| formula | space group | system | observed | method | result |
|---|---|---|---|---|---|
| monoclinic Li2TiV2O6 | C2/m | - | - | r2SCANh | formation energy per atom -2.83 eV atom⁻¹ |
| CdSiP2 chalcopyrite | - | - | - | a model fitted to full electron-phonon transport (PBEsol, on bands fitted to HSE06's, with spin-orbit coupling) | (S²σ)_max for holes 11 μW/(cm K²) |
| SrCu | P63/mmc | - | - | optB86b-vdW | density 4.14 g/cm^3; energy above the lowest-energy combination of other phases -24 meV/atom; N(EF) 0.54 per eV per atom |
| monoclinic LiNiTiO4 | C2/c | - | - | r2SCAN+U | r2SCAN+U BTE phonon MFP at 50% thermal conductivity accumulation at 300 K 33.1 nm; r2SCAN+U BTE 4ph share of heat-carrying phonon scattering at T = 300 K 7.8 % |
| tetragonal ScNiBC | P4/nmm | - | - | PBEsol | bulk modulus K 189 GPa |
| β-GaO(OH) | Pmn2_1 | - | - | phonons at Γ and the response to a field (r2SCAN) | εs (AMSET input) 11.9; effective polar optical phonon energy 76 meV |
| (111)-oriented half-Heusler TiFeSb surface | - | - | - | r2SCAN+rVV10 | γ_surf 1.88 J m-2 |
| orthorhombic Er3Pt | Pnma | - | - | r2SCAN, with independent particles | imaginary part of the film's refractive index at 365 nm 2.09; n_film(365 nm) 1.74 |
| CuS2Br6 | P-1 | (010) surface | - | r2SCAN+rVV10 | work function Φ 5.45 eV |
| orthorhombic Y2ZrO5 | Pnma | - | - | r2SCAN | density 5.31 g/cm^3; energy above the lowest-energy combination of other phases 85 meV/atom; atomisation energy per atom 7.28 eV atom⁻¹ |
| cubic AuInAl | F-43m | spin-orbit: if heavy | - | Ziman's formula (on r2SCAN's electron-phonon coupling, with PBEsol's spin-orbit correction) | d ln ρe-ph/dT at T = 300 K (r2SCAN, SOC-corrected where applicable) 0.360 % per K |
| Ca3SnTe4 | P4/mmm | - | - | r2SCAN+rVV10 | formation energy per atom -1.50 eV atom⁻¹ |
| (100)-oriented cubic Na3SbSe4 surface | - | - | - | r2SCAN+rVV10 | γ_surf 0.34 J m-2 |
| monoclinic Cu2Al2Te3S | C2 | - | - | r2SCAN | high-frequency dielectric constant ε∞ (r2SCAN) 8.08 |
| monoclinic Au2V2O7 | C2/c | gap: own, wavelength: 365, period: 100, width: 30, height: 150 | - | Meep, on r2SCAN+U | wire-grid extinction ratio (ER) at λ = 365 nm 8.1 dB; optical transmission through the wire-grid polarizer (WGP) at 365 nm 80 % |
| monoclinic Co2V2O7 | P2_1/c | - | - | r2SCAN+U | shear elastic modulus 51 GPa; elastic modulus (E) 132 GPa |
| gamma-Zn3(PO4)2 | P21/c | - | - | r2SCAN | magnetic moment 0.00 μB per atom |
| rhombohedral Rh2Pd3 | R-3m | - | - | PBEsol | shear elastic modulus 89 GPa; elastic modulus (E) 238 GPa |
| Na2SnS3 | Cmc21 | - | - | HSE06 | theoretical minimum vertical gap between the valence and conduction bands 3.04 eV |
| Cu2MgSiS4 | Pmn21 | - | density 3.392 g/cm³ (orthorhombic, from X-ray cell) | r2SCAN+rVV10 | density 3.47 g/cm^3; energy above the lowest-energy combination of other phases 8 meV/atom; atomisation energy per atom 4.24 eV atom⁻¹ |
| CuZr4S8 | F-43m | - | - | r2SCAN | shear elastic modulus 32 GPa; elastic modulus (E) 83 GPa |
| chalcopyrite MgGeAs2 | - | - | - | Boltzmann equation in the hybrid HSE06 | κC/(κP + κC) at 300 K (phonon BTE, HSE06) 1.02 %; HSE06 Boltzmann-transport lattice thermal conductivity anisotropy (highest/lowest direction) at 300 K 1.14; HSE06-BTE phonon thermal conductivity at 300 K, minimised over all directions 15.05 W/(m·K); average phonon broadening relative to mode frequency at 300 K from the BTE with the HSE06 hybrid functional 0.61 %; orientation-averaged phonon thermal conductivity at 300 K calculated with the HSE06 hybrid functional 15.8 W/(m·K) |
| tetragonal MnAlSi | I4mm | - | - | r2SCAN | average volume per atom 11.9 A^3/atom |
| hexagonal PmSe | P6_3/mmc | - | - | r2SCAN+rVV10 | bulk modulus K 80 GPa |